Computed values

According to LAK on r²SCAN geometries, an O atom (bonded to 3 In; 3.69 Å from the defect) at interstitial H (charge -1; as a hydroxyl; nearest metals Zn at 2.4 Å, Zn at 2.7 Å, In at 2.7 Å, In at 2.9 Å and In at 2.9 Å) in amorphous phase of In-Ga-Zn-O with 3:1:1 cation stoichiometry (remark: such values missed their lab check; a learned potential made the glass; metals trap two of the electrons, and in HSE06 such forms are almost never as stable as charge +1; includes a lasting rearrangement of the glass; the sign means little, as η is near 1) has a C_Q (e²qQ/h) of ¹⁷O of 4.37 MHz. At the LAK on r²SCAN geometries level, GaP (F-43m) with Si on 6.25% of the P sites (1.5×10²¹ cm⁻³) (periodic array of neutral dopants, at the undoped r2SCAN lattice, no spin-orbit coupling) (remark: not checked against measurements) shows an E_VBM − EF (pristine host, rigid bands, equal hole concentration) of 0.324 eV and a D(EF) for rigid bands of the pure host at matched hole density of 7.6e+21 per eV per cm³. At the r²SCAN level, an In atom (bonded to 5 O; 3.03 Å from the defect) at interstitial H (charge +1; as a hydroxyl; nearest metals Ga at 2.5 Å, Ga at 2.5 Å, Ga at 2.8 Å, Ga at 2.8 Å and In at 3.0 Å) in amorphous phase of In-Ga-Zn-O with 1:4:1 cation stoichiometry (remark: not checked against measurements; a learned potential made the glass; without the cell's charged background, about 0.2 eV higher per unit of positive charge; with the core hole its sign may differ) shows an initial-state In 1s binding energy relative to the average for indium in the defect-free film of 0.12 eV and an initial-state In 1s core-level shift (CLS) from the same atom's binding energy in the pristine structure of 0.06 eV. At the HSE06 on r²SCAN geometries level, an O atom (bonded to 3 In; 1.90 Å from the defect) at interstitial H (charge -1; as a hydroxyl; nearest metals Ga at 2.5 Å, In at 2.7 Å, In at 2.8 Å, In at 3.0 Å and In at 3.1 Å) in a-InGaO (In:Ga = 2:1) (remark: such values missed their lab check; a learned potential made the glass; it may ionize in a larger cell; metals trap two of the electrons, and in HSE06 such forms are almost never as stable as charge +1; includes a lasting rearrangement of the glass) shows a C_Q (e²qQ/h) of ¹⁷O of 3.51 MHz. According to r²SCAN+rVV10, a suspended 4-cation-layer-thick TiO2 membrane cut parallel to the (101) plane of anatase (I41/amd) (2×1 surface cell, 39 Å², top and bottom faces each with 1 substitutions of 2 Cl for one O) (remark: the same calculation in HSE06 missed its lab check; the k-mesh can miss a band edge) has an ionisation energy I from bulk Ev (mean of top and bottom faces) of 8.79 eV. According to RPBE, titanium monoaluminide (P4/mmm) (L1_0 structure, uniaxial compression along [100], other stresses relaxed) has a compressive Cauchy stress at a compressive strain of 12% of 9.37 GPa, a compressive Cauchy stress at a compressive strain of 14% of 9.74 GPa and a compressive Cauchy stress at a compressive strain of 16% of 9.45 GPa. At the binary-encounter-Bethe (BEB) theory on Hartree-Fock orbitals with an ωB97M-V threshold level, gaseous SnCpMe3 (name: (cyclopentadienyl)trimethyltin) (remark: this method missed its lab check) shows a σ_max (total electron-impact ionization) of 23.9 Å². At the r²SCAN+rVV10 + harmonic transition-state theory on rescaled r²SCAN geometries and vibrations level, I migration by the interstitial mechanism in NiAl (Pm-3m) (at rest I takes a site of Al and pushes that atom out) (remark: not checked against measurements; the lowest interstitial has a host atom off its site, which may take a high barrier to reach; the small cell strains the interstitial, raising its energy; the small cell strains the saddle, raising its energy; one saddle of the network is mostly a move of host atoms, with an assumed prefactor; most of the impurity would be trapped at vacancies, so a measured diffusivity would be lower; reaching this path from the most stable site may cost more) shows a log₁₀ D (D in m²/s) at 100 °C of -17.2, a log₁₀ D (D in m²/s) at 400 °C of -13.2, a log₁₀ D (D in m²/s) at 800 °C of -11.4, an activation energy for diffusion from the Arrhenius slope at 400 °C of 0.66 eV and a log10 D0 (D0 in m²/s, T = 400 °C) of -8.2. At the harmonic transition-state theory on rev-vdW-DF2 level, the reaction Ru(CH2CHCH2)2(cod)* → Ru(CH2CHCH2)(cod)* + CH2CHCH2* on Ru(0001) precovered with 1.9 CH2CHCH2 per nm² (1.59 nm² cell, cod: 1,5-cyclooctadiene) (remark: this method missed its lab check on clean surfaces' barriers; the path may rise further; a lower path may have been missed; any barrier to entering the layer is left out; only an estimate, as no saddle converged; may be too fast, as any rise to the separated fragments isn't counted) shows a log10 of the reactive sticking coefficient at 300 °C, neglecting site blocking by the layer of 0.0. At the TASK level, interstitial O atom in the vicinity of the a-ZrO2/a-Al2O3 interface (d = 5.3 Å into a-ZrO2 (interface 1), coordination 1 O + 2 Zr for charge +2 and 3 Zr for charge -2) (remark: one site in one model; the glass itself may hold the carrier; the same calculation in HSE06 missed its lab check) shows an ε(+1/0) − E_VBM, a-ZrO2 of 0.80 eV. According to r²SCAN+rVV10, planar-constrained hexagonal h-Al0.67Sc0.33N with 8.33% of the cations replaced by Mg and 8.33% by Si (relaxed lattice parameters and positions (zero stress), one Al24Sc16Si4Mg4N48 SQS, no configurational averaging) has a volume per cation site of 21.92 Å^3 and a unit-cell c/a ratio of 1.244. At the B3LYP-D4/C-PCM level, the third intermediate of the F⁻ wet etch step cutting the Si-N bond of the SiCN cluster SiF3-NHCH3 (3 further explicit waters, etchant at 1 mol/L, associative path; at this point: adduct) shows a Si-N bond distance (bond to the leaving group) of 1.983 Å, a new-bond length d(Si–O) of 1.749 Å and a new bond–leaving group bond angle of 89 degrees. According to HISS, an As atom occupying a Ga lattice site in zinc-blende gallium monophosphide (net spin moment: 0 μB for charge +2, 1 μB for charge +1) (remark: the same atoms are lower as another defect; this method missed its lab check) has an ε(2+/+) − Ev of 1.05 eV and an Ec − ε(2+/+) of 1.49 eV. At the rev-vdW-DF2 level, atomic N adlayer on Ir(100) (surface cell area 1.19 nm²) shows a mean reaction energy per adsorbate for forming the adlayer from N2(g), at 0.8 nm⁻² of -0.20 eV, a mean reaction energy per adsorbate for forming the adlayer from N2(g), at 5.0 nm⁻² of -0.24 eV and a mean reaction energy per adsorbate for forming the adlayer from N2(g), at 6.7 nm⁻² of -0.21 eV. At the PBEsol level, a perovskite-type SrTiO3/SrZrO3 superlattice with (110) interfaces (layer thicknesses of 3 and 1 cation planes, stress-free P21 structure) (remark: not checked against measurements) shows a computed electronic band gap of 2.31 eV. According to HSE06, an O vacancy with added H near the interface of amorphous La2O3 on amorphous SiO2 (0.3 Å into the amorphous SiO2 from interface 1) (remark: one site in one model; this method missed its lab check) has an isotropic 139La hyperfine parameter at the most spin-polarized atom in charge state 0 of 560.0 MHz. According to HISS, a Ge dangling bond (backed by two Ge and one Si) with added OH near the interface of SiO2 on relaxed Si0.25Ge0.75(001) (0.5 Å deep in Si0.25Ge0.75, measured from interface 2) (remark: one site in one model; a metastable level in HSE06; a lower structure may be missing; the passivant doesn't stay bonded at the defect; the defect moves or rebonds away from this site; its rebonding leaves an atom further out short of a bond; its depth differs with its charge; the same calculation in HSE06 missed its lab check) has a (-1/-2) charge transition level above the VBM of Si0.25Ge0.75 of 0.99 eV. According to RPBE//rev-vdW-DF2, the reaction Zr(CH3O)(MeCp)2(CH3)(g) + 5/2 [AlI3]2(g) + 9/2 H2(g) → ZrAl3(s) + Al(MeCp)(g) + Al(CH3)I2(g) + cyclo[C(CH2)CHCHCHCH](g) + CO(g) + 13 HI(g) (remark: this method missed its lab check, putting depositions too far uphill) has an electronic reaction energy ΔEr of 17.32 eV, a ΔG_rxn (200 °C, each gas at 1 bar) of 9.81 eV, a ΔG_rxn (300 °C, each gas at 1 bar) of 8.46 eV and a ΔG_rxn (400 °C, each gas at 1 bar) of 7.14 eV. According to HSE06 on r²SCAN+rVV10 geometries, monoclinic P21/c Hf0.5Zr0.5O2 (in-plane lattice fixed to the polar phase's (011) plane at +3% biaxial strain, most stable orientation of this phase, one Hf16Zr16O64 special quasirandom structure) (remark: not checked against measurements) has a film energy relative to the polar orthorhombic phase (Pca2_1) film of -5.9 meV per formula unit. At the HSE06 ΔSCF on r²SCAN+rVV10 geometries level, a surface Hf atom (bonded to 4 O and 2 F, and to F of the adsorbate; 1.0 Å below the adsorbate-free surface's top heavy atom) beside intact adsorbed MoF6 on fluorine-terminated m-HfO2(001) with a bridging F density of 7.6 nm⁻² (adsorbate coverage of 0.95 per nm²) (remark: its lab check passed, but had no case like this; one of several forms of this termination; the surface is metastable, as it has a lower form; partly dissociated, with a bond stretched by over 18%; at best metastable, as a reacted form is lower; less sure for a transition metal in a compound) shows an EB(Hf 4f7/2) − EB(substrate Hf 4f7/2) of 0.99 eV. According to HSE06, an O vacancy near the interface of SiO2 on 4H-SiC(1-100) (0.4 Å into the amorphous SiO2 from interface 1, at a site bonded to 2 Si) (remark: one site in one model; a metastable level; this method missed its lab check; includes rebonding) has a vertical (+2 → +1) level relative to the valence band maximum of 4H-SiC of 2.04 eV, a reorganization energy in the final charge state, q = +2 → +1 of 1.40 eV and a configuration coordinate displacement ΔQ for the +2/+1 transition of 11.0 amu^½ Å. At the RPBE ΔSCF on r²SCAN+rVV10 geometries level, a Co atom (bonded to 4 C, and to N and 2 Ta of the surface) of intact adsorbed CoCp2 on clean, distorted cubic TaN(100) surface (adsorbate coverage of 0.65 per nm²) (remark: its lab check passed, but had no case like this; the thin slab distorts; the surface is metastable, as it has a lower form; partly dissociated, with a bond stretched by over 18%; the slab is probably too thin, so it may be 0.4 eV off; its calibration, in a metal, may not carry over; less sure for a transition metal in a compound) shows a Co 2p3/2 binding energy (referenced to the Fermi level, calibrated to one measured line) of 778.03 eV. According to r²SCAN+rVV10, a W self-adatom on W(110) with 25 at.% Mo in the outermost layer (remark: this method missed its lab check on metal adatoms; the added element's arrangement is assumed) has an adatom adsorption energy E_ads (gas-phase atom as zero, negative if bound) of -6.869 eV. At the RPBE on r²SCAN geometries level, the recoil ejection of Al from the surface of bare non-crystalline Al2O3 (Al atom 1.23 Å below the topmost atom, with 4 Al-O bonds to the surface, recoil along the outward surface normal, 1.11 nm² cell, 0 K) (remark: not checked against measurements; a learned potential made the glass) shows an unrelaxed removal energy of neutral Al (all atoms fixed) of 13.72 eV. According to LAK on r²SCAN geometries, an O atom (bonded to 3 In; to 4 In without the defect; 3.72 Å from the defect) at interstitial H (charge -1; as a hydroxyl; nearest metals In at 2.4 Å, In at 2.7 Å, In at 2.8 Å, In at 2.8 Å and Zn at 3.2 Å) in amorphous In-Zn oxide (In:Zn = 5:1) (remark: such values missed their lab check; a learned potential made the glass; it may ionize in a larger cell; metals trap two of the electrons, and in HSE06 such forms are almost never as stable as charge +1; includes a lasting rearrangement of the glass) has a C_Q (e²qQ/h) of ¹⁷O of 4.29 MHz. According to rev-vdW-DF2, the reaction Rh(C2H4)2(acac)* → Rh(CH3C(O)CHC(CH2)O)(C2H4)2* + H* on Rh(111) precovered with 11.4 Al per nm² (1.57 nm² cell, acac: acetylacetonate) (remark: the layer has a lower arrangement that the search missed; the barrier may be far too high, as the path may not begin at the reactant's lowest pose; the surface itself rearranges; the search may have missed a lower arrangement of the layer) has a breaking C-H bond distance at the TS of 1.57 Å, a magnitude of the TS imaginary frequency with the slab atoms held fixed of 872 cm-1, a transition-state net Bader charge of the adsorbate of -3.51 e and a ΔE_ZPE‡ for the forward reaction of -0.15 eV. At the LAK ΔSCF on r²SCAN geometries level, an O atom (neighbours Ga at 1.82 Å (which has 4 O), Ga at 1.87 Å (4 O), In at 2.15 Å (5 O); 2.58 Å from the defect) at an O vacancy holding one H (charge +1; as H on metal; the missing O was bonded to 2 In and 2 Ga; nearest metals Ga at 1.9 Å, In at 2.1 Å, In at 2.3 Å, Ga at 2.5 Å and Ga at 3.7 Å) in a-InGaO (In:Ga = 1:2) (remark: not checked against measurements; a learned potential made the glass; the structure isn't a minimum in HSE06; without the cell's charged background, about 0.2 eV higher per unit of positive charge) shows an O 1s binding energy relative to the average for oxygen in the defect-free film of 0.99 eV. According to harmonic transition-state theory on r²SCAN+rVV10//rev-vdW-DF2, transfer of a (CH3)3CN ligand from adsorbed Mo((CH3)3CN)2(N(CH3)2)2 to the Mo(321) surface, giving Mo((CH3)3CN)(N(CH3)2)2* + (CH3)3CN*, with 7.8 O atoms per nm² already adsorbed (surface cell area 1.67 nm²) (remark: the same calculation in rev-vdW-DF2 missed its lab check on clean surfaces' barriers; the layer rearranges into a higher form than its reference, and a lower one may exist; it may split as it lands; may be too fast, as any rise to the separated fragments isn't counted) has a log10 of the rate constant of the forward reaction in s⁻¹ at 200 °C of 8.0, a log10 of the rate constant of the forward reaction in s⁻¹ at 300 °C of 9.1 and a log10 of the rate constant of the forward reaction in s⁻¹ at 400 °C of 9.9. According to PBEsol, the band of the Si-O stretch of OH bonded to Si (mixed with the motion of the slab's own bonds; one mode per cell) at the reacting site after the step O-H* + O-SiCl3* → (O)2SiCl2* + HCl (earlier: SiCl4 binds at O-H and loses Cl as HCl) on amorphous SiO2 surface with 4.1 OH groups per nm² (cell area 1.5 nm²) (remark: not checked against measurements; one small patch, and a learned potential made the glass; the product may have lower forms; rough, from few k-points) has an IIR per cell (in-plane, x + y) of 310 km/mol. According to r²SCAN, Os migration by the vacancy mechanism in CuAl2 (I4/mcm) (on Al's site, paired with a vacancy of Al) (remark: not checked against measurements; activation energies built on it missed their lab check) has an Em (3D) of 1.22 eV and a highest saddle-point energy for solute jumps, relative to the most stable solute–vacancy pair of 1.22 eV. According to r²SCAN, an O atom (bonded to 4 Zn; to 3 Zn without the defect; 2.88 Å from the defect) at an O vacancy holding two H (charge 0; as two H on metals; the missing O was bonded to 3 In and 1 Zn; nearest metals In at 2.0 Å, In at 2.1 Å, Zn at 2.5 Å, In at 2.6 Å and Zn at 3.2 Å) in amorphous phase of In-Ga-Zn-O with 2:1:3 cation stoichiometry (remark: such values missed their lab check; a learned potential made the glass) has a C_Q (e²qQ/h) of ¹⁷O of 2.18 MHz and an EFG tensor asymmetry of 0.48. At the HSE06 on r²SCAN geometries level, an O atom (bonded to 1 In, 2 Ga and 1 Zn; 3.65 Å from the defect) at an O vacancy (charge +2; the missing O was bonded to 1 In and 2 Zn; nearest metals Zn at 2.0 Å, In at 2.0 Å, Zn at 2.1 Å, Ga at 3.5 Å and In at 3.7 Å) in amorphous phase of In-Ga-Zn-O with 1:2:1 cation stoichiometry (remark: such values missed their lab check; a learned potential made the glass; includes a lasting rearrangement of the glass) shows a C_Q (e²qQ/h) of ¹⁷O of -2.62 MHz.